At the r²SCAN level, Cu3In2Ni [No. 164] (ε_biax = +2.4% in the (10-10) plane, all other strains zero) (remark: without LO-TO splitting) shows a top zone-centre optical mode of 185 cm-1.
According to HSE, Ti2Ge3C5 [R3m] (on the lattice of Ti2Si3C5) has a calculated electronic band gap of 1.40 eV.
According to WC, ordered Sn0.5Si0.5O2 [No. 82] has a calculated minimum direct energy gap of 3.595 eV.
According to HSE, AgAl2CuO4 [No. 82] (remark: doubtful: the cell and its end members may not have kept one structure) has an enthalpy of mixing ΔH_mix from the I-42d end members AgAlO2 and CuAlO2 of 24.32 meV per atom.
According to WC, ordered In0.25Ga0.75Sb0.5As0.5 [No. 160] has a calculated electronic band gap of 0.00 eV.
According to GGA-PBEsol, AsMg2PSr [No. 156] has a bulk modulus of 54 GPa.
According to PET-OMat-S (machine-learned potential), InSbSe2 [R-3m] has a lowest zone-center optical phonon frequency (negative if imaginary) of 37.75 cm-1.
According to PBEsol0, Li2MgC2O6 [R-3m] has a V/N of 9.8 Å^3/atom.